Simulation summary

With r²SCAN molecular dynamics, we obtain for one impact of a neutral 15 eV Ar atom on reconstructed β-Si₃N₄(0001) surface, free of adsorbates (incident normally, aim point 0.1 Å from the uppermost atom, N, path passing top-level N at 0.10 Å and Si 0.6 Å below the top at 1.47 Å, slab at 0 K) (remark: not checked against measurements; one trajectory, not a mean) a kinetic energy of the reflected argon atom of 4.51 eV, an E_f/E_i of the scattered Ar of 30.1 %, an exit angle of the scattered Ar from the surface normal of 28 deg and a scattering angle of reflected Ar relative to the incident direction of 152 deg.
Calculations on one impact of a neutral 50 eV Ar atom on Si0.5Ge0.5(100)-(2×1), with one Cl on each dimer atom (incident at 75° from the normal, on a line that passes 1.96 Å from Cl 2.0 Å above the top and 1.78 Å from Cl 1.9 Å above the top, slab at 0 K) with r²SCAN molecular dynamics (remark: not checked against measurements; the error in the total energy is over a tenth of the energy lost; one trajectory, not a mean) yield a kinetic energy of the reflected argon atom of 47.00 eV and an E_f/E_i of the scattered Ar of 94.0 %.
With r²SCAN molecular dynamics, we obtain for one impact of a neutral 50 eV Ar atom on hydroxylated monoclinic HfO2(-111), with 2.3 terminal OH, 2.3 bridging OH and 2.3 H2O per nm² (incident along the normal, on a line that passes 1.16 Å from H 0.2 Å above the top and 1.18 Å from O 0.3 Å below the top, slab at 0 K) (remark: not checked against measurements; the total energy wasn't well conserved; one trajectory, not a mean) a kinetic energy of the reflected argon atom of 8.64 eV and an E_f/E_i of the scattered Ar of 17.3 %.